crystal & space group & theory & result \\
\hline
trigonal NaPbYBr6 & No. 163 & r²SCAN+rVV10 & ⟨V_Bader⟩(Na) 9.2 Å3; ⟨V_Bader⟩(Pb) 25.6 Å3; ⟨V_Bader⟩(Y) 14.8 Å3; ⟨V_Bader⟩(Br) 40.4 Å3 \\
Ra2LaMoO6 & C2/m & r²SCAN+U & ⟨V_Bader⟩(Ra) 26.6 Å3; ⟨V_Bader⟩(La) 17.5 Å3; ⟨V_Bader⟩(Mo) 9.3 Å3; ⟨V_Bader⟩(O) 14.2 Å3 \\
tetragonal CaCuSb2 & No. 129 & r2SCAN & ⟨V_Bader⟩(Ca) 14.3 Å3; ⟨V_Bader⟩(Cu) 15.7 Å3; ⟨V_Bader⟩(Sb) 33.0 Å3 \\
LiGaSi2O6 clinopyroxene & No. 15 & r2SCAN & ⟨V_Bader⟩(Li) 3.4 Å3; ⟨V_Bader⟩(Ga) 6.9 Å3; ⟨V_Bader⟩(Si) 2.7 Å3; ⟨V_Bader⟩(O) 14.3 Å3 \\